Simulation summary

## Al_Si at a Si dangling-bond site backed by three C atoms near the SiO2/4H-SiC{0001} interface, 0.8 Å deep in 4H-SiC, interface 1, Si-face (0001) 4H-SiC/SiO2
hybrid DFT (HSE06) results
remark: one site in one model; shallow levels aren't counted
stable charge across the gap of 4H-SiC: 0.00 e